First-principles data

formula & space group & case & method & remark & A_iso(¹⁷⁷Hf) [MHz] & ¹⁷⁷Hf anisotropic hyperfine parameter b (A∥ = a + 2b) [MHz] \\
\hline
monoclinic HfO₂ & P2₁/c & complex formed by the O vacancy and Y substituting for Hf, charge 0, spin 1/2, on the O site with 3 Hf at a mean 2.08 Å, about C1 symmetry, nucleus: Hf with 7 O at 2.04 to 2.25 Å, 3.38 Å from the atom with the most spin & r2SCAN on HSE06 geometries & hardly checked against measurements for such a metal; the orbital term is left out, and may be large; the isotropic part lacks core polarization & 16.2 & 0.44 \\